Calculated properties

According to hybrid DFT (HSE06), substitutional O on the S site in freestanding 2H-MoS2 monolayer (remark: such sites, shapes and spins missed their lab check) has a total magnetic moment (spin only) in charge state 0 of 0.0 μB, a nearest-neighbour O–Mo distance in charge state 0 of 2.04 Å and a Bader charge on O (q = 0) of -1.08 e.
According to DFT-PBEsol, Si on Al's site in a stack of amorphous Al2O3 between TiN(001) electrodes (3.0 Å from the electrode's outer plane at interface 1, at a site bonded to 4 O, 8.6×10¹³ per cm²) (remark: one site in one model) has a ΔN_Bader of the electrode due to the defect (positive for electrons gained) of -0.66 and a Bader charge of the Si atom of 1.80 e.
According to rev-vdW-DF2, Rh_5/CH3–Si(111) (one CH3 on each top-layer Si atom) (lowest form found, unreacted with the surface) (remark: the same calculation in r2SCAN+rVV10 missed its lab check; may include a change of the surface itself; an atom lies within the surface; includes the cost of raising sunken adatoms to the surface) has a per-atom dissociation energy of the supported cluster into isolated adatoms of -1.48 eV.
According to ωB97X-D3(BJ), the gas-phase MoO2F2···Al(C2H5)3 adduct formed prior to ligand exchange to MoO2(C2H5)F and Al(C2H5)2F (singlet) has a length of the Mo–F bond that is cleaved in the reaction of 1.84 Å, a Mayer bond order for the molybdenum–fluorine bond that undergoes cleavage in the reaction of 0.88, a length of the Al–C bond that is cleaved in the reaction of 2.08 Å, a Mayer bond order for the aluminum–carbon bond that undergoes cleavage in the reaction of 0.60, a r(Mo–C) for the bond made in the reaction of 2.58 Å and a Mo-C MBO (bond formed on reaction) of 0.44.
At the HSE06+rVV10 on r2SCAN+rVV10 geometries level, one K atom on free-standing monolayer 1T-PtS2 with two S vacancies, one in each face and as close as they can be (remark: not checked against measurements; the empty opening is metastable) shows a cross-layer diffusion barrier starting at the landing site of 3.58 eV.
According to PBEsol ΔSCF on r2SCAN+rVV10 geometries, a surface O atom (bonded to H and Al, and to Ti of the adsorbate; 0.3 Å below the adsorbate-free surface's top heavy atom) beside intact adsorbed TiCl4 on a-Al2O3 with OH coverage of 7.2 nm⁻² (coverage 0.90 per nm²) (remark: its lab check passed, but had no case like this; one small patch, and a learned potential made the glass; the surface is metastable, as it has a lower form) has an O 1s binding energy (referenced to the vacuum level of the adsorbate-free surface, calibrated to one measured line) of 537.24 eV and an O 1s relative binding energy (substrate line set to zero) of 1.20 eV.
At the DFT (r2SCAN) level, 1/6[11-2](111) slip in Ag (space group Fm-3m) (under 2% compressive biaxial strain in the plane) shows a magnitude of the slip displacement vector of 1.642 Å.
According to ωB97M-V/SMD//B3LYP-D4, breaking of the Si–O bond in the SiO2 model compound Si(OH)2F-OSiH3 by HF combined with H3PO4 under aqueous conditions (3 further explicit waters, etchant at 1 mol/L, its parts already together, associative path) (remark: this method missed its lab check) has an Eel(product complex) − Eel(separated reactants) of -47.9 kJ/mol.
According to transition-state theory on rev-vdW-DF2//r2SCAN+rVV10, the reaction OH* + BuSH → SBu* + H2O (BuSH = butanethiol) on model ruthenium native oxide, disordered RuO2 on Ru(0001), OH density 3.8 per nm² (1.57 nm² cell, gas at 10 Pa) (remark: this method missed its lab check on sticking probabilities; its electronic state is in doubt; one patch of a glass that a learned potential made) has an Arrhenius activation energy of the reaction from the adsorbed state at 250 °C of 0.82 eV, a log10 of the rate constant from the adsorbed state in s⁻¹ at 250 °C of 5.0, a log10(k_−1/s⁻¹) for the reverse step at 250 °C of 3.2 and a log10 of the reactive sticking probability at 250 °C of -0.6.
At the LC-ωPBE-D3(BJ)/SMD//B3LYP-D4 level, the aqueous cleavage of the Si-O bond of Si(OH)3-OSO2OH (a cluster model of SiO2 in sulfuric acid) by H3PO4 (3 further explicit waters, etchant at 1 mol/L, associative path) (remark: this method missed its lab check) shows a free energy of activation ΔG_act (25 °C, max. rise from reactants or any prior minimum) of 37.0 kJ/mol and a log10(k_Eyring/s⁻¹) per bond at 25 °C with 1 mol/L etchant of 6.3.
At the r2SCAN+rVV10 level, the reaction OH* + CF3COOH → O2CCF3* + H2O (surface group's replacement) on hydroxylated monoclinic HfO2(-111), with 2.3 terminal OH and 2.3 bridging OH per nm² (1.31 nm² cell) (remark: a more strongly bound state lies off this path) shows a zero-point energy correction to the adsorption energy before reaction of 0.04 eV.
At the scalar-relativistic r2SCAN level, an isolated pair of neutral Ti and Pd atoms (lowest electronic state found, relative to the separate atoms) (remark: not checked against measurements; r2SCAN's free Ti atom has a configuration that isn't the lowest in CCSD(T)) shows an interatomic potential at 0.9 Å of 183.4 eV, an interatomic potential at 1 Å of 111.6 eV, an interatomic potential at 1.1 Å of 68.36 eV, an interatomic potential at 1.2 Å of 41.17 eV, an interatomic potential at 1.3 Å of 24.03 eV and an interatomic potential at 1.4 Å of 13.23 eV.